Computed values

| compound | space group | case | functional | electron affinity (EA) [eV] |
|---|---|---|---|---|
| Hf3Se5S | P31m | sheet, 2 layers | rSCAN | 5.05 |
| Ge4SSe3 | Pmc21, No. 26 | 2D sheet, 1 layer | rev-vdW-DF2 | 3.49 |
| gamma-LiAlO2(001) surface | - | 7.8 Å film | PBE+D3 | 2.58 |
| CdBe4S3Se2(11-20) surface | R3m, No. 160 | 7.2 Å film | DFT-HSE06 | 2.89 |